{"compound": "H2O", "space_group": "I41md", "method": "r2SCAN+rVV10", "net magnetization [μB/atom]": 0.00}
{"compound": "NaBP2O7", "space_group": "Aem2, no. 39", "method": "r2SCAN+rVV10", "volume [A^3/atom]": 13.9}
{"compound": "Tl2SnAs2Se6", "space_group": "P-3, no. 147", "method": "r2SCAN+rVV10", "theoretical density [g/cc]": 6.15, "E_compound − E_competing phases [meV atom⁻¹]": -9, "cohesive energy [eV per atom]": 3.11}
{"compound": "ZrReRuAl intermetallic", "space_group": "F-43m, no. 216", "method": "r2SCAN+rVV10, for the best-conducting or the mean polarisation", "ħω_p of the lowest plasmon (most conductive polarisation or polarisation average) [eV]": 18.83}